DFT results

Formula, Symmetry, Case, Method, Remark, Result
dimerized Si₀.₅Ge₀.₅(100)-(2×1) with all dimer atoms singly capped by hydrogen, -, "etch step H2O2(g) → H2O (near the surface, with no covalent bond to it) + O (on the site's neighbour Si and a further Si), with the surface's Si-Si parted (the first reaction of H2O2 near the Ge-Si back bond of (*Ge)(*Si)(*SiH)GeH), near the site: one Si that starts bonded to Si at 2.34, Si at 2.36, Si at 2.39 and Ge at 2.40 Å, 1.22 nm² cell", RPBE//r²SCAN+rVV10, r2SCAN+rVV10 missed its lab check on barriers; another bond may react more easily; one random arrangement of the alloy, "activation energy from the adsorbed state 0.83 eV; relative TS energy (separated reactants = 0) 0.98 eV; reverse barrier height 4.89 eV; effective activation energy E_a,eff (greatest rise from any state to any later state) 0.98 eV"
4H-CSi, -, "C–Mg defect pair (Cᵢ–Mg_Si), 4H polytype, charge +1, spin 1/2, on the quasi-cubic site of Si, about Cs symmetry, nucleus: C with 3 C at 1.52 to 1.66 Å and 1 Mg at 1.91 Å, part of the defect and with the most spin", r²SCAN on HSE06 geometries, -, spin density integrated over the atom's Voronoi cell 0.531 electrons
HfO₄Zr, "Pc, monoclinic", "W-on-Hf substitution, polar orthorhombic phase, Hf and Zr in alternate (001) planes, charge -1, spin 3/2, about C1 symmetry, nucleus: Zr with 7 O at 2.05 to 2.29 Å, 3.42 Å from the atom with the most spin", r²SCAN on HSE06 geometries, not checked against measurements, C_Q(⁹¹Zr) 17.4 MHz
N_O + H near the interface of amorphous Al₂O₃ on amorphous In₃GaZn₂O₈, -, 2.4 Å into the amorphous In3GaZn2O8 from interface 1, HISS, one site in one model; a metastable level in HSE06; the glass itself may hold the carrier; the passivant doesn't stay bonded at the defect; includes a wider rearrangement of the stack; the same calculation in HSE06 missed its lab check, (+2/+1) charge transition level above the VBM of amorphous In₃GaZn₂O₈ 2.55 eV
Si₄O₅N₂ in non-crystalline form, -, "reaction Si-N + HBr → Si-Br + H-N of one molecule with one Si-N bond, at one 1.62 Å bond picked for a low transition state, with the attacked Si bonded to 4 N, and the leaving N to 2 Si at an angle of 142° to the bond, at the transition state", r²SCAN+rVV10, a learned potential made the glass; the highest of 2 saddles; the attacked bond doesn't fully break, imaginary frequency ν‡ with the rest of the glass network frozen 39 cm^-1; Si(attacked)–N(leaving) distance 1.63 angstrom; Si···Br separation of the attacked centre and the guest molecule's Br 3.73 angstrom; distance d(Br–H) between the molecule's Br and the H being transferred 1.44 angstrom; r(leaving N···transferred H) 2.44 angstrom
cassiterite (O₂Sn), -, "Ca-on-Sn substitution, charge 0, spin 1, about C2v symmetry, nucleus: Sn with 6 O at 2.00 to 2.09 Å, 3.67 Å from the atom with the most spin, mean of 4 alike", PBEsol on HSE06 geometries, -, spin density integrated over the atom's Voronoi cell -0.001 electrons
"Cl/CoSi₂(111) (Si-Co-Si trilayer termination) at 8.2 Cl nm⁻², from the clean surface", -, 1.10 nm² cell, r²SCAN+rVV10, -, average Bader charge on added Cl atoms coordinated to 1 Si -0.74 e; mean Cl-Si bond length for added Cl bonded to 1 Si 2.046 angstrom
bixbyite In₂O₃, "Ia3̄, cubic", "N–Ga defect pair (N_O–Ga_In), charge +2, spin 1/2, on the In site with 6 O at a mean 2.19 Å, about C1 symmetry", hybrid DFT (HSE06), -, integrated spin density summed over all Ga sites 0.00 electrons; integrated spin density summed over all In sites 0.02 electrons; integrated spin density summed over all N sites 0.71 electrons; integrated spin density summed over all O sites 0.27 electrons
aqueous oxidation of the Si-Sb bond of SiH2(OH)-SbH2 (a cluster model of antimony-doped silicon) by H2O2 with F⁻, -, "3 further explicit waters, etchant at 1 mol/L, its parts already together, multistep oxidation", ωB97M-V/SMD//B3LYP-D4, this method missed its lab check; a structure keeps a stray imaginary mode, ΔE_elec of the reactant complex vs. separated reactants -41.5 kJ/mol
Cl loss from SiH₃Cl* to give SiH₃* and Cl* on the Si-terminated (112) facet of tetragonal-phase WSi₂ already carrying 16.9 F adatoms per nm², -, 1.24 nm² cell, optB88-vdW//rev-vdW-DF2, "not checked against measurements; the surface itself rearranges; the layer rearranges into a higher form than its reference, and a lower one may exist; the layer has a lower arrangement that the search missed; may include a further rebuilding of the surface", reaction energy at infinite separation of the adsorbed species 0.83 eV
S-modified Mo(110) (14.3 S nm⁻² added to the bare surface), -, "recoil ejection of S from the surface, kick along the outward normal to the S atom, which has 1 S-Mo bond to the surface and is outermost, 0.84 nm² cell at 0 K, one trajectory after a recoil of 6.231 eV", r²SCAN molecular dynamics, -, sulfur height increase Δh at 127.18 fs 3.55 angstrom
"hydroxylated m-HfO₂(1̄11) with 2.3 terminal OH, 2.3 bridging OH and 2.3 H₂O per nm²", -, "reaction O-H* + MoO2Cl2 → O-MoO2Cl* + HCl (first ligand exchange), 1.31 nm² cell", r²SCAN+rVV10, this method missed its lab check on barriers; other bonds change too; the saddle covers only part of the step, "activation energy from the adsorbed state 0.72 eV; relative energy of the TS (separated reactants = 0) -1.60 eV; barrier for the reverse step from an intermediate 0.83 eV; overall activation energy (maximum energy increase from any state to any later state, including desorption) 1.05 eV"
rutile TiO2, P42/mnm, "Tc on Ti's site, net spin 2 μB at charge +1 and 3 μB at charge 0", DFT (r2SCAN), depends on the cell's size; this method missed its lab check, trap level E_t − E_v (+/0) 0.97 eV; trap depth E_c − E_t (+/0) 1.25 eV
a-InZnO (In:Zn = 1:2), -, "Zn atom (bonded to 4 O; 2.80 Å from the defect) at an O vacancy (charge +2; the missing O was bonded to 2 In and 2 Zn; nearest metals Zn at 2.1 Å, Zn at 2.3 Å, In at 2.4 Å, In at 2.4 Å and Zn at 2.8 Å)", DFT (r2SCAN), such values missed their lab check; a learned potential made the glass; includes a lasting rearrangement of the glass, ⁶⁷Zn quadrupole coupling constant (C_Q) 33.7 MHz; EFG asymmetry parameter η 0.53
protolytic elimination of CH₄ from W(CH₃)₄(OH)₂ + H₂O to form W(CH₃)₃(OH)₃ in the gas phase, -, -, PBE0-D3(BJ)//ωB97X-D3(BJ), the same calculation in ωB97M-V missed its lab check on transition metals' reaction enthalpies, ΔH of reaction at 298 K -116.0 kJ/mol
corundum (Al₂O₃), -, "Se-on-O substitution, charge +4, Se relaxed off the site, like an interstitial beside a vacancy, no free-carrier scattering, 1e20 defects/cm³, 300 K, relaxation-time approximation", r²SCAN + T-matrix and Boltzmann transport, this method missed its lab check on dopants that give free carriers; the defect's scattering is probably a little low, phonon frequency at 50% thermal conductivity accumulation 3.4 THz; phonon mean free path at 50% cumulative thermal conductivity 57 nm
Ti on Sc sites at the coincidence-matched interface of Si-terminated 3C-SiC(111) with Al₃Sc(111), -, "one solute atom per 1.16 nm², matched at 4:13 surface cells, rotated by 13.9°, SiC strained by 4.1% and 4.1%", DFT (PBEsol), "not checked against measurements; an idealized interface, with no sites tried inside the SiC", min E_seg vs. substitutional solute in bulk Al₃Sc (E_seg < 0: segregation favored) -0.79 eV
gaseous Co(NO)(thf), -, name: nitrosyl(tetrahydrofuran)cobalt, ωB97M-V//ωB97X-D3(BJ), not checked against measurements; spin-contaminated; a ground state's spin is unsure, IE_ad 5.81 eV
AsNb, "I4₁md, tetragonal", "unsupported (112) film with a thickness of 0.68 nm, made, 6 atomic layers, unlike faces with the top one Nb-terminated, with 3.2 Cl atoms/nm² adsorbed in an ordered layer on the top face, 300 K, current along [1-10]", PBEsol on rescaled r²SCAN geometries, not checked against measurements; functionals differ widely on its moments, ballistic conductance divided by width (G_b/W) 2.72 G₀/nm; ballistic conductance per unit cross-sectional area 0.312 ×10¹⁵ S/m²; ballistic conductance per area normalized to the bulk value 5.08; (σ/τ)/(σ/τ)_bulk at equal constant τ 1.76; percentage of ballistic conductance carried by majority-spin electrons 61 %; fraction of the adsorbate-free film's ballistic conductance along the same lattice direction 0.764
Si₃N₄/Al₀.₂₅Ga₀.₇₅N stack with interfaces on the polar Al₀.₂₅Ga₀.₇₅N faces, -, "N vacancy (charge -1; 1.2 Å into the amorphous Si3N4 from the interface at the metal face (0001) of Al0.25Ga0.75N; nearest its centre are Si at 1.1 Å, Ga at 1.8 Å and Si at 1.9 Å) in a stack", PBEsol on HSE06 geometries, atoms' shifts narrowly missed their lab check; one small model of the interface, "initial-state N 1s core-electron binding energy shift (ΔCEBE) induced by the defect on one atom lying 2.9 Å from its centre, the higher in value of 2 classes at that radius -0.19 eV; initial-state N 1s core-electron binding energy shift (ΔCEBE) induced by the defect on one atom lying 3.0 Å from its centre, the lower in value of 2 classes at that radius -0.51 eV; initial-state N 1s core-electron binding energy shift (ΔCEBE) induced by the defect on one atom lying 3.0 Å from its centre, the higher in value of 2 classes at that radius -0.16 eV; defect-induced N 1s BE shift in the initial-state approximation (one atom, 3.1 Å from the defect center) -0.25 eV; defect-induced N 1s BE shift in the initial-state approximation (one atom, 3.2 Å from the defect center) -0.40 eV; defect-induced Si 2p BE shift in the initial-state approximation (one atom, 3.3 Å from the defect center) -0.23 eV"
α-cristobalite SiO₂(101) surface with 4.9 single silanol groups per nm², -, "band of the O-H stretch of weakly hydrogen-bonded OH bonded to Si (the higher in wavenumber of 2 such; 2 modes per cell) at the reacting site before the step O-H* + Hf(OEt)4 → O-Hf(OEt)3* + EtOH, 1.6 nm² cell", r²SCAN+rVV10, such values missed their lab check in r2SCAN+rVV10; rough for a hydrogen-bonded group, fundamental frequency in the Morse oscillator model 3582 cm^-1
cubic O₃Y₂, -, "H–Hf defect pair (Hᵢ–Hf_Y), charge +1, spin 1/2, on the Y site with 6 O at a mean 2.28 Å, about C1 symmetry, nucleus: O with 4 Y at 2.24 to 2.33 Å and 1 H at 2.52 Å, 2.52 Å from the atom with the most spin", r²SCAN on HSE06 geometries, this charge is never the stable one, ¹⁷O C_Q -1.11 MHz; spin density integrated over the atom's Voronoi cell 0.053 electrons
Ta2N, P-31m, "Br migration by the interstitial mechanism, in the fastest direction, within the (001) plane, under 1 bar of Br2, as if the solution stayed dilute and no compound formed", r²SCAN+rVV10 + harmonic transition-state theory on rescaled r²SCAN geometries and vibrations, "not checked against measurements; the lowest interstitial has a host atom off its site, which may take a high barrier to reach; in the undisturbed crystal it would dissolve less, bind to vacancies more strongly and perhaps move faster; the small cell strains the interstitial, raising its energy; the small cell strains the saddle, raising its energy; reaching this path from the most stable site may cost more", common logarithm of the permeability coefficient in atoms per metre per second at 100 °C -93.2; common logarithm of the permeability coefficient in atoms per metre per second at 400 °C -44.4; common logarithm of the permeability coefficient in atoms per metre per second at 800 °C -21.7
amorphous HfF₄ (a-HfF₄), -, "reaction Hf(OCH3)3* + F* + CH3OH(g) → Hf(OCH3)4* + HF(g) at a top Hf atom (originally bonded to 6 F), 1.39 nm² cell", r²SCAN+rVV10, not checked against measurements; a state may be metastable; one site of one small amorphous model, reaction energy ΔE for taking up the ligand 0.50 eV